Simulation summary

BaSrCuGa intermetallic in R3m by r²SCAN+rVV10 → average Bader volume of Ba 43.7 Å³, average Bader volume of Sr 37.5 Å³, average Bader volume of Cu 24.9 Å³, average Bader volume of Ga 33.0 Å³
Ca2NH in Fd-3m by DFT-r2SCAN → average Bader volume of Ca 13.9 Å³, average Bader volume of N 20.2 Å³, average Bader volume of H 15.8 Å³
Y2PtCu intermetallic in Pmc2_1 by DFT-r2SCAN → average Bader volume of Y 16.5 Å³, average Bader volume of Pt 31.1 Å³, average Bader volume of Cu 23.4 Å³
BiCa4SbS in I4mm by r²SCAN+rVV10 → average Bader volume of Ca 15.8 Å³, average Bader volume of Bi 63.5 Å³, average Bader volume of Sb 62.0 Å³, average Bader volume of S 28.6 Å³
Y3GaAl2 in P-3m1 by DFT-r2SCAN → average Bader volume of Y 17.6 Å³, average Bader volume of Ga 28.5 Å³, average Bader volume of Al 28.7 Å³
Cs2TlSbBr6 in P21/c by r²SCAN+rVV10 → average Bader volume of Cs 40.4 Å³, average Bader volume of Tl 30.4 Å³, average Bader volume of Sb 20.3 Å³, average Bader volume of Br 41.7 Å³
Rb2CaHg2Se4 in C2/m by r²SCAN+rVV10 → average Bader volume of Rb 28.5 Å³, average Bader volume of Ca 14.0 Å³, average Bader volume of Hg 24.7 Å³, average Bader volume of Se 36.7 Å³
Na4IrO4 in I4/m by DFT-r2SCAN → average Bader volume of Na 8.3 Å³, average Bader volume of Ir 22.1 Å³, average Bader volume of O 15.8 Å³
Ca3Al2 intermetallic in C2/c by DFT-r2SCAN → average Bader volume of Ca 17.3 Å³, average Bader volume of Al 46.8 Å³
C13H19N3O5 in P21 by r²SCAN+rVV10 → average Bader volume of C 9.1 Å³, average Bader volume of H 4.4 Å³, average Bader volume of O 17.7 Å³, average Bader volume of N 12.9 Å³
lanthanum magnesium rhodium boride (La2Mg2Rh4B) in I4/mmm by DFT-r2SCAN → average Bader volume of La 20.0 Å³, average Bader volume of Mg 6.4 Å³, average Bader volume of Rh 24.5 Å³, average Bader volume of B 11.2 Å³
cadmium rhodium sulfide (CdRh2S4) in Fd-3m by DFT-r2SCAN → average Bader volume of Cd 20.7 Å³, average Bader volume of Rh 14.3 Å³, average Bader volume of S 20.8 Å³
copper indium oxide (Cu2In2O5) in Pna2_1 by DFT-r2SCAN → average Bader volume of Cu 10.6 Å³, average Bader volume of In 11.8 Å³, average Bader volume of O 12.5 Å³
Mn4NiIrAl2 in P-4m2 by DFT-r2SCAN → average Bader volume of Mn 12.4 Å³, average Bader volume of Ni 16.4 Å³, average Bader volume of Ir 25.7 Å³, average Bader volume of Al 7.6 Å³
Pd2RhTe6 in C2/m by r²SCAN+rVV10 → average Bader volume of Pd 18.6 Å³, average Bader volume of Rh 18.0 Å³, average Bader volume of Te 27.6 Å³
La2PoO2 in I4/mmm by DFT-r2SCAN → average Bader volume of La 20.7 Å³, average Bader volume of Po 46.4 Å³, average Bader volume of O 14.0 Å³